Simulation summary

1. unsupported 5-cation-layer Hf<sub>0.5</sub>Zr<sub>0.5</sub>O<sub>2</sub> (-111) slab cleaved from the monoclinic P21/c phase, Hf and Zr occupying alternate planes, -3% equibiaxial strain, adsorbate-free: r2SCAN+rVV10 (remark: this method missed its lab check) (d_1,2 − d<sub>bulk</sub>)/d<sub>bulk</sub> for cation planes numbered from the face with higher E<sub>vac</sub> 0.2 %, (d_2,3 − d<sub>bulk</sub>)/d<sub>bulk</sub> for cation planes numbered from the face with higher E<sub>vac</sub> 0.0 %, (d_3,4 − d<sub>bulk</sub>)/d<sub>bulk</sub> for cation planes numbered from the face with higher E<sub>vac</sub> 0.0 %, (d_4,5 − d<sub>bulk</sub>)/d<sub>bulk</sub> for cation planes numbered from the face with higher E<sub>vac</sub> 0.3 %
2. adsorbed Au atom on an isolated single layer of 2D antimony in the buckled honeycomb phase: r2SCAN+rVV10 (remark: depends on the cell's size; not checked against measurements) binding energy of the free neutral atom to the sheet (positive if bound) 2.21 eV
3. gas-phase reaction BMe2I → BMeI + Me: a collision-limit estimate on PBE0-D3(BJ) (remark: not checked against measurements) upper bound on log10(k∞/s⁻¹) at 200 °C -28.1, upper bound on log10(k∞/s⁻¹) at 300 °C -19.9, upper bound on log10(k∞/s⁻¹) at 400 °C -14.2
4. Mo(110), with half a layer of O in threefold hollows (2×1), Cl atom (bonded to Ta; Cl-Ta 2.26 Å; one of 2 alike) of intact adsorbed TaCl5, coverage 0.89 per nm²: r2SCAN on r2SCAN+rVV10 geometries (remark: at best metastable, as a reacted form is lower) ground-state Bader charge of Cl -0.47 e, final-state Bader charge of Cl, including the core-hole charge 0.05 e, Bader electron gain ΔN of the adsorbate in response to core ionization (overestimates the transferred charge) 0.83, difference between the highest and lowest initial-state Cl 2p3/2 shifts of like atoms 0.14 eV